Computed values

Cu2B2S3Se (space group C2), Pt substituting for Cu, 1 in 8 by DFT-LDA (remark: doubtful: it includes the strain energy of another functional's geometry) -> substitution energy 1.49 eV
Cd2SeTe (space group Pmc21), S substituting for Se, 1 in 8 by HSE06 hybrid DFT -> substitution energy 0.04 eV